{"compound": "triclinic As2S3", "space_group": "P-1, triclinic", "system": "uniaxial strain ∥ [010]: +1%", "observed": "unstrained As2S3 (phase not stated): smallest direct gap 2.9 eV (single crystal, 10 K, strong direct-transition edge, optical absorption)", "method": "sX-LDA", "calculated direct band gap [eV]": 2.644}